When ordered Si0.5Ge0.5O2 (P1, #1) is calculated with DFT (LDA) (remark: doubtful: it includes the strain energy of another functional's geometry), the mixing energy relative to GeO2 and SiO2 in the C2 structure is 15.17 meV/atom.